## PdCu4O5 (C2/c), (100) surface plane
r2SCAN meta-GGA results
surface energy: 1.17 J/m2

## Mn3Si (Pm-3m), (111) surface
r2SCAN meta-GGA results
surface energy: 1.75 J/m2

## FeMnSi (Pnma), (101) surface plane
r2SCAN meta-GGA results
surface energy: 2.04 J/m2

## Cs2C2 (P-62m), (10-10) surface
r2SCAN meta-GGA results
surface energy: 0.23 J/m2